Simulation summary

Sc2CoAl8 (P4/mmm), Nb substituting for Sc, 1 in 8 by r2SCAN meta-GGA -> ΔE_sub 0.61 eV
ordered LiHf0.75Ti0.25RhPb (P-43m) by DFT (PBEsol) -> electron effective mass m* 3.39 m₀